amorphous SiO2 with 1.4 free OH per nm², etch step (*O)3Si(OH) + H2O(g) → (*O)2Si(OH)2 + *OH (H2O breaking the Si-O back bond, with a neighbouring group of the surface as the proton's relay), at the Si that starts bonded to O at 1.62, O at 1.64, O at 1.64 and O at 1.66 Å, whose 1.64 Å bond breaks, 1.45 nm² cell / HSE06-D3(BJ)//r2SCAN+rVV10 (remark: not checked against measurements; one patch of a glass that a learned potential made; one site of one small amorphous model; other bonds change too; the surface is metastable, as it has a lower form) / ΔE_rxn from isolated reactants to product -0.95 eV
reaction Al(N(CH3)2)(iPr-amd)* → Al(N(CH3)2)* + iPr-amd* on Al-terminated NiAl(100), iPr-amd: N,N'-diisopropylacetamidinate / r2SCAN+rVV10//rev-vdW-DF2 (remark: this method puts whole depositions too far uphill) / energy change of the surface reaction, each species adsorbed on its own -0.60 eV
hydroxylated alpha-Al2O3 (0001) surface with 15.3 bridging OH groups per square nanometre, reaction O-H* + (O)2ZrCl2* → (O)3ZrCl* + HCl (later ligand exchange; following O-H* + ZrCl4 → O-ZrCl3* + HCl and then O-H* + O-ZrCl3* → (O)2ZrCl2* + HCl; the grafted Zr is bonded to two O and one OH of the surface), cell cross-section 1.37 nm² parallel to the surface / rev-vdW-DF2//r2SCAN+rVV10 (remark: not checked against measurements; other bonds change too) / ΔE_rxn (separated products) 1.42 eV
the reaction Ru(cyclo[CH2CHCHCHCHCH])(C6H6)* → Ru(C6H6)* + cyclo[CH2CHCHCHCHCH]* on Al/Ru-terminated RuAl(110) / optB88-vdW//rev-vdW-DF2 (remark: this method puts whole depositions too far uphill; an adsorbate's ring lies on the surface, and has nearly left its metal) / energy change of the surface reaction, each species adsorbed on its own -1.10 eV